DFT results

When MgLu3Rh3Cu2 (Amm2) is calculated with BEEF-vdW (remark: doubtful: it includes the strain energy of another functional's geometry), the formation energy per atom is -0.6 eV atom⁻¹.

When marcasite-type NiSe2 (001) (Pnnm, #58) (9.1-Å-thick slab) is calculated with r2SCAN meta-GGA, the surface energy σ is 0.5 J/m².